Compound  Space group  Method  Result
Y6RhP2Se3  C2/m  r2SCAN  Bader volume averaged over Y sites 15.6 Å3; Bader volume averaged over Rh sites 32.3 Å3; Bader volume averaged over P sites 30.6 Å3; Bader volume averaged over Se sites 32.3 Å3
SrGa2O4  P21/c  r²SCAN shifted to the HSE06 gap  n (λ = 589 nm, E at 9° to a) 1.76; index of refraction along b at a wavelength of 589 nm 1.78; refractive index at 589 nm nearly normal to the ab plane 1.78
Fe2Ni5Al  I4/mmm  r2SCAN  11 component of the elastic stiffness tensor in Voigt notation 253 GPa; 12 component of the elastic stiffness tensor in Voigt notation 163 GPa; 13 component of the elastic stiffness tensor in Voigt notation 157 GPa; 33 component of the elastic stiffness tensor in Voigt notation 276 GPa; 44 component of the elastic stiffness tensor in Voigt notation 130 GPa; 66 component of the elastic stiffness tensor in Voigt notation 137 GPa
CuMn5(PO4)4  P21  r²SCAN+U  B_0 73 GPa